Calculated properties

Calculations on the (11-26) surface plane of MgCu3 intermetallic in R-3m, No. 166 with r2SCAN yield a work function φ of 4.19 eV.
With PBEsol, we obtain for a (001)-oriented orthorhombic NiSi surface in Pnma, No. 62 (non-spin-polarized) a work function φ of 4.52 eV. In experiments on NiSi (Pnma), the work function is 4.84 eV (approximate value).
With r2SCAN, we obtain for the (021) surface of Ti2TaSiB2 in Cmcm a work function φ of 3.93 eV.
Calculations on the (02-21) surface plane of Lu2CuAl3 intermetallic in R-3m, No. 166 with r2SCAN yield a work function φ of 3.73 eV.
Calculations on the (10-12) surface plane of Sc2SnO (scandium tin oxide) in P3121, No. 152 with r2SCAN yield a work function φ of 3.96 eV.
Calculations on the (01-12) surface plane of YO (yttrium oxide) in R-3m, No. 166 with r2SCAN+rVV10 yield a work function φ of 2.79 eV.
With r2SCAN+rVV10, we obtain for the (0001) surface plane of AcO (actinium oxide) in P-3m1, No. 164 a work function φ of 3.30 eV.
Calculations on the (015) surface plane of Th2MoN3 (thorium molybdenum nitride) in Immm, No. 71 with r2SCAN yield a work function φ of 2.33 eV.
Calculations on the (110) surface plane of Rh2FeGa intermetallic in Fm-3m, No. 225 with r2SCAN yield a work function φ of 4.72 eV.
With r2SCAN, we obtain for the (111) surface plane of TiGe2 (titanium germanide) in Cmcm, No. 63 a work function φ of 4.52 eV.
With r2SCAN, we obtain for the (11-22) surface plane of YRh3 intermetallic in P63/mmc, No. 194 a work function φ of 4.02 eV.
Calculations on the (111) surface of Ca2Rh6B in Fm-3m with PBEsol yield a work function φ of 3.97 eV.
Calculations on a (11-20)-oriented Nb3SeS3 surface in P63/m, No. 176 with r2SCAN+rVV10 yield a work function φ of 4.71 eV.
Calculations on a (001)-oriented Ti11Ge4N18 surface in C2/m, No. 12 with r2SCAN yield a work function φ of 5.01 eV.
With r2SCAN, we obtain for the (101) surface plane of ScNi4Ge2 (scandium nickel germanide) in P42/mnm, No. 136 (non-spin-polarized) a work function φ of 3.83 eV.
With r2SCAN, we obtain for the (201) surface plane of Sc2Pt5Al intermetallic in Pbam, No. 55 a work function φ of 4.52 eV.